Task: estimate the PBE+U result for K₂MgNiF₆ (P4/mmm).
Answer: magnetization M 0.00 Bohr magnetons per atom

Task: estimate the r²SCAN result for CuGeVO4 (Cmcm).
Answer: magnetization M 0.00 Bohr magnetons per atom

Q: What does GGA-PBEsol give for bcc iron?
A: The magnetization M is 2.13 Bohr magnetons per atom.
Measurements on Fe (Im-3m) find a saturation moment per atom of 2.22 μB (from saturation magnetisation).

Task: estimate the r²SCAN result for BaSr₂MnO₅ (I4/mcm).
Answer: magnetization M 0.00 Bohr magnetons per atom